[DFT-LDA] PdNi5Al6 [C2/m], (001) surface, 18.4 Å film (remark: doubtful: it includes the strain energy of another functional's geometry): surface energy = 1.90 J/m2